CaZnPb, thin (10-10)-oriented layer, about 12 Å thick, with Hg for the outermost Zn | hybrid DFT (HSE06) | computed E_gap: 0.00 eV